BaLuScTe4 (Pnma) by r²SCAN+rVV10 -> magnetic moment 0.00 μB per atom
alpha-GaPO4 by r2SCAN -> magnetic moment 0.00 μB per atom
Li2Ni2O3 (Pmmm) by r2SCAN -> magnetic moment 0.00 μB per atom
CsNbO3 (P-1) by r²SCAN+rVV10 -> magnetic moment 0.00 μB per atom
Rh14Cu6Sn9 (C2/m) by PBEsol -> magnetic moment 0.00 μB per atom
Sr2OI2 (Ibam) by r2SCAN -> magnetic moment 0.00 μB per atom
NpOsB4 (Cmmm) by r2SCAN -> magnetic moment 0.00 μB per atom
LuAuO4 (Cmmm) by r²SCAN+rVV10 -> magnetic moment 0.00 μB per atom
Ni3Al2Ge (Cmcm) by r2SCAN -> magnetic moment 0.00 μB per atom
NpCu4Si2 (Cmmm) by r2SCAN -> magnetic moment 0.00 μB per atom
ordered BTe0.5Se0.5 (P-3m1) by HSE06+D3 -> magnetic moment 0.00 μB per atom
PbBi2Zn2Ge4O14 (C2) by r2SCAN -> magnetic moment 0.00 μB per atom
Na3MgSbSe (P4/nmm) by r²SCAN+rVV10 -> magnetic moment 0.00 μB per atom
InNbS2 (P-6m2) by PBE -> magnetic moment 0.00 μB per atom
YThN2 (R-3m) by PBE -> magnetic moment 0.00 μB per atom
SrGaSiH (P3m1) by r2SCAN -> magnetic moment 0.00 μB per atom
IrF3 (R-3c) by r²SCAN+rVV10 -> magnetic moment 0.00 μB per atom
IrPS (P2_1/c) by r2SCAN -> magnetic moment 0.00 μB per atom
ordered Mg0.5Hg0.5O (P6_3/mmc) by r²SCAN+rVV10 -> magnetic moment 0.00 μB per atom
Rb2SnCl6 (Fm-3m) by r²SCAN+rVV10 -> magnetic moment 0.00 μB per atom
Ga2Te2Se (Imm2) by HSE06+D3 -> magnetic moment 0.00 μB per atom
CaSeO3 (R-3) by r²SCAN+rVV10 -> magnetic moment 0.00 μB per atom
Zr4FeAl3 (P1) by r2SCAN -> magnetic moment 0.00 μB per atom
SrMg2 Laves phase by r2SCAN -> magnetic moment 0.00 μB per atom
BaLaYMgPo5 (Cmc2_1) by r²SCAN+rVV10 -> magnetic moment 0.00 μB per atom
Ca5Sb3Cl (P6_3/mcm) by r2SCAN -> magnetic moment 0.00 μB per atom
SrSnS2 (P21/m) by r²SCAN+rVV10 -> magnetic moment 0.00 μB per atom
Mg2AlO2(PO4) (C2/m) by r2SCAN -> magnetic moment 0.00 μB per atom
AuTe2I (P2_1/c) by r²SCAN+rVV10 -> magnetic moment 0.00 μB per atom
KScO2 (R-3m) by r2SCAN -> magnetic moment 0.00 μB per atom
LuPt2Si2 (I4/mmm) by r2SCAN -> magnetic moment 0.00 μB per atom
YSn2 (Cmcm) by PBE -> magnetic moment 0.00 μB per atom